Simulation summary

[PBE] GaIn2PAs2 (100) [I-4m2], d_slab = 4.2 Å: IP = 5.1 eV
[MACE-MPA-0 (machine-learned potential)] Ga2Al2SiO8 [C2/m]: shear modulus (VRH average) = 97.37 GPa, Hill-averaged Young's modulus = 245.9 GPa, ν (Hill average) = 0.263, polycrystalline P-wave velocity = 8.313 km s⁻¹, aggregate shear-wave velocity VS = 4.716 km s⁻¹, Debye temperature from elastic constants = 719.9 K